A surface Ru atom (bonded to 9 Ru, and to As of the adsorbate; 0.1 Å above the adsorbate-free surface's top heavy atom) beside intact adsorbed AsH3 on bare Ru(0001) slab (areal coverage of 0.99 per square nanometer) was studied in PBEsol ΔSCF on r2SCAN+rVV10 geometries (remark: its lab check passed, but had no case like this; at best metastable, as a reacted form is lower), where its E$_B$(Ru 3d5/2) (E$_F$ = 0, calibrated to one experimental line) equals 279.73 eV and its ΔBE(Ru 3d5/2) vs. the substrate peak equals -0.26 eV.